Calculated properties

crystal & case & functional & remark & ε(+1/0) − E$_{VBM}$, a-In$_2$O$_3$ [eV] \\
\hline
O vacancy with added NH near the a-HfO$_2$/a-In$_2$O$_3$ interface & 0.0 Å into the a-HfO$_2$ from interface 1 & r2SCAN & one site in one model; a metastable level in HSE06; the glass itself may hold the carrier; the same calculation in HSE06 missed its lab check & 0.25 \\